{"formula": "substrate-free Hf0.5Zr0.5O2 film 12 cation layers thick, cut parallel to the (110) plane of the tetragonal P42/nmc crystal", "case": "indexed on a 3.6 × 3.6 × 5.2 Å cell, Hf and Zr in alternate planes, bare", "xc": "r2SCAN+rVV10", "remark": "not checked against measurements; it may have no barrier to the lower form; only metastable", "ECN of cation layer 7 from the higher-vacuum-level face": 6.6, "ECN of cation layer 8 from the higher-vacuum-level face": 6.8, "ECN of cation layer 9 from the higher-vacuum-level face": 6.5, "ECN of cation layer 10 from the higher-vacuum-level face": 6.6, "ECN of cation layer 11 from the higher-vacuum-level face": 6.2, "ECN of cation layer 12 from the higher-vacuum-level face": 4.8}
{"formula": "non-crystalline Ga2O3", "case": "Ga atom (bonded to 4 O; 3.82 Å from the defect) at interstitial H (charge -1; as a hydroxyl; nearest metals Ga at 2.6 Å, Ga at 2.6 Å, Ga at 2.8 Å, Ga at 2.9 Å and Ga at 3.1 Å)", "xc": "HSE06 on r2SCAN geometries", "remark": "such values missed their lab check; a learned potential made the glass; metals trap two of the electrons, and in HSE06 such forms are almost never as stable as charge +1; includes a lasting rearrangement of the glass", "⁷¹Ga quadrupole coupling C_Q (eQV_zz/h) [MHz]": -3.4}
{"formula": "diamond cubic Si", "case": "carbon–tin complex (C_i–Sn_Si), charge -1, spin 1/2, about Cs symmetry, nucleus: Si with 1 C at 1.79 Å and 3 Si at 2.32 to 2.41 Å, 3.1 Å from the atom with the most spin", "xc": "r2SCAN on HSE06 geometries", "remark": "probably depends on the cell's size", "site spin magnetisation (Voronoi-cell integration) [electrons]": 0.012}
{"formula": "OH-terminated hexagonal La2O3(0001) at a coverage of 10.0 OH nm⁻²", "case": "reaction HfCl4 → HfCl3* + Cl*, 1.20 nm² cell", "xc": "optB88-vdW//r2SCAN+rVV10", "remark": "r2SCAN+rVV10 missed its lab check on barriers; includes a rearrangement of the surface; other bonds change too; the slab has a lower form; the surface has many forms, and lower ones may exist", "activation barrier from the adsorbed state [eV]": 0.73}
{"formula": "clean Rh(111) surface", "case": "C atom (bonded to H, 2 C and Ru; C-C 1.41 to 1.43 Å, C-Ru 2.28 Å; one of 3 alike) of intact adsorbed Ru(EtCp)2, coverage 1.01 per nm²", "xc": "r2SCAN ΔSCF on r2SCAN+rVV10 geometries", "remark": "its lab check passed, but had no case like this; partly dissociated, with a bond stretched by over 18%", "binding energy E_b of the carbon 1s level with respect to the Fermi energy after calibration to one experimental line [eV]": 284.63}
{"formula": "gas-phase ion-pair dissociation e⁻ + SF5Cl → SF4Cl⁺ + F⁻ + e⁻", "xc": "PBE0-D3(BJ)//ωB97X-D3(BJ)", "remark": "not checked against measurements", "0 K thermochemical threshold energy [eV]": 9.92}
{"formula": "5-layer WSe2 slab with the stacking sequence AbA-BcB-AbA-CaC-AbA", "case": "sites lettered from the bottom, anions in capitals", "xc": "r2SCAN+rVV10", "remark": "not checked against measurements", "interlayer adhesion energy per interface [meV Å⁻²]": 21.88}
{"formula": "gas-phase reaction AlH2(OEt) → AlH(OEt) + H", "xc": "a collision-limit estimate on ωB97M(2)//PBE0-D3(BJ)", "remark": "not checked against measurements", "log10(k∞,max/s⁻¹) at 200 °C": -22.5, "log10(k∞,max/s⁻¹) at 300 °C": -15.7, "log10(k∞,max/s⁻¹) at 400 °C": -10.8}
{"formula": "free-standing (001) slab of polar orthorhombic (Pca21) ZrO2 with 6 cation layers", "case": "polar axis c, 1×2 cell, with 1 × (OH⁻ added on the positive face and H⁺ added on the negative face) per 53 Å² cell", "xc": "PBEsol on r2SCAN+rVV10 geometries", "remark": "not checked against measurements; includes the effect of the field from its faces' net charge; rough, as the bare film leaves this phase", "reaction energy ΔE per +/− charge pair deposited on the surfaces of the adsorbate-free slab, with H2O as reactant (negative if downhill) [eV]": -1.381}
{"formula": "amorphous In-Ga oxide (In:Ga = 1:5)", "case": "O atom (bonded to 2 In and 2 Ga; 2.69 Å from the defect) at an O vacancy (charge 0; the missing O was bonded to 1 In and 3 Ga; nearest metals Ga at 1.3 Å, In at 2.2 Å, Ga at 2.4 Å, Ga at 3.0 Å and In at 3.5 Å)", "xc": "r²SCAN", "remark": "not checked against measurements; a learned potential made the glass; with the core hole its sign may differ", "ΔE_B(O 1s, initial state) with respect to the pristine-film O average [eV]": 0.20, "initial-state O 1s core-level shift (CLS) from the same atom's binding energy in the pristine structure [eV]": -0.11}
{"formula": "one Zr atom on free-standing graphene with a divacancy whose 4 rim atoms are replaced by N", "xc": "RPBE on r2SCAN+rVV10 geometries", "remark": "not checked against measurements; leaving the opening costs more", "energy barrier for passing through the monolayer from the landing site [eV]": 1.44}
{"formula": "free pair of neutral aluminum and yttrium atoms", "case": "lowest electronic state found, positive if the Y end is positive", "xc": "scalar-relativistic r2SCAN", "dipole moment μ at an interatomic distance of 0.2 Å [D]": 3.32, "dipole moment μ at an interatomic distance of 0.25 Å [D]": 1.41, "dipole moment μ at an interatomic distance of 0.3 Å [D]": 1.55, "dipole moment μ at an interatomic distance of 0.35 Å [D]": 2.00, "dipole moment μ at an interatomic distance of 0.4 Å [D]": 2.60, "dipole moment μ at an interatomic distance of 0.45 Å [D]": 3.08}
{"formula": "Σ15 (5-12)[11-2] symmetric tilt grain boundary in CsCl-type RuAl", "xc": "r2SCAN + Landauer transport", "remark": "this method missed its lab check on pure metals' clean boundaries", "AR [fΩ m²]": 0.944, "average electron reflection coefficient [%]": 55.6, "area-normalised Landauer conductance, G/A [×10¹⁵ S/m²]": 0.5897}
{"formula": "gas-phase dissociative ionization e⁻ + 1,4-C6H4F2 → C6H4F⁺ (SMILES Fc1cc[c]cc1) + F + 2 e⁻", "case": "parent molecule: 1,4-difluorobenzene", "xc": "CCSD(T)//ωB97X-D3(BJ)", "0 K thermochemical threshold energy [eV]": 13.99}
{"formula": "the gas-phase dissociative ionization e⁻ + GeH2(AsH3) → GeH2 + AsH3⁺ + 2 e⁻", "xc": "ωB97M-V//ωB97X-D3(BJ)", "remark": "not checked against measurements", "0 K thermochemical threshold energy [eV]": 10.31}
{"formula": "amorphous In-Ga-Zn oxide (In:Ga:Zn = 1:3:6)", "case": "O atom (bonded to 2 Ga and 1 Zn; 2.97 Å from the defect) at interstitial H (charge -1; as H on metal; nearest metals Ga at 1.6 Å, Ga at 2.3 Å, Zn at 2.6 Å, Zn at 3.1 Å and Zn at 3.3 Å)", "xc": "HSE06 on r2SCAN geometries", "remark": "such values missed their lab check; a learned potential made the glass; usually not the lowest form at this charge", "¹⁷O quadrupole coupling C_Q (eQV_zz/h) [MHz]": 4.99}